DFT results

crystal, space group, case, method, calculated minimum direct band gap [eV], density [g/cc]
PdCu2Cl4, P1, non-spin-polarized, HSEsol, 1.60, 4.30